Computed values

[r2SCAN+rVV10] single Ru adatom on Pd-substituted Ta(110) (Pd in 1/4 of the top layer) (remark: the added element's arrangement is assumed): minimum adatom–Ta distance at the TS of the lowest-barrier hop = 2.28 angstrom, Δz from the clean surface's topmost atom, at the saddle point of the hop with the lowest activation energy = 1.67 angstrom, Bader charge at the transition state of the lowest-barrier hop = -0.67 e, size of the adatom's Hirshfeld spin moment at the activated state of the easiest hop = 0.00 Bohr magnetons